r2SCAN+U run on La2NiO4 [P4_2/ncm, tetragonal] finished: MFP above which phonons contribute half of κ_L at 300 K from the Boltzmann transport equation with r²SCAN+U = 13.5 nm, 4-phonon to total scattering rate ratio τ_4ph⁻¹/τ_tot⁻¹ for heat-carrying modes (phonon BTE, r2SCAN+U, 300 K) = 12.0 %
r2SCAN+U run on NiAu2GeO4 [P2/m, monoclinic] finished: MFP above which phonons contribute half of κ_L at 300 K from the Boltzmann transport equation with r²SCAN+U = 61.9 nm, 4-phonon to total scattering rate ratio τ_4ph⁻¹/τ_tot⁻¹ for heat-carrying modes (phonon BTE, r2SCAN+U, 300 K) = 14.5 %
r2SCAN+U run on Nd3Ni2TaO9 [P2_1/c, monoclinic] finished: MFP above which phonons contribute half of κ_L at 300 K from the Boltzmann transport equation with r²SCAN+U = 39.6 nm, 4-phonon to total scattering rate ratio τ_4ph⁻¹/τ_tot⁻¹ for heat-carrying modes (phonon BTE, r2SCAN+U, 300 K) = 5.2 %
r2SCAN+U run on copper molybdate-III finished: MFP above which phonons contribute half of κ_L at 300 K from the Boltzmann transport equation with r²SCAN+U = 23.1 nm, 4-phonon to total scattering rate ratio τ_4ph⁻¹/τ_tot⁻¹ for heat-carrying modes (phonon BTE, r2SCAN+U, 300 K) = 15.1 %